compound; space group; case; method; result
Bi1.25As0.75S3; Pnma; random alloy; HSE06; "band gap to the lowest conduction band at (0.5, 0, 0.5) on the Brillouin zone boundary 2.18 eV; E_c(k ≈ (0, 0.26, 0)) − E_VBM 2.28 eV"
Zn0.5Cd0.5GeP2; I-42d; random substitutional alloy; HSE06; E_c(k ≈ (0.14, 0, 1)) − E_VBM 1.96 eV
Sr0.5Ba0.5WO4; I41/a; random alloy; HSE06; "band gap to the lowest conduction band at (0, 0, 1) on the Brillouin zone boundary 6.26 eV; E_c(k ≈ (0.36, 0.54, 0)) − E_VBM 6.38 eV; E_c(k ≈ (0.3, 0.06, 1)) − E_VBM 6.48 eV"
BaW0.1Mo0.9O4; I41/a; random substitutional alloy; HSE06; "band gap to the lowest conduction band at (0, 0, 1) on the Brillouin zone boundary 5.67 eV; E_c(k ≈ (0.38, 0.36, 1)) − E_VBM 5.72 eV; E_c(k ≈ (0.3, 0.06, 1)) − E_VBM 5.84 eV"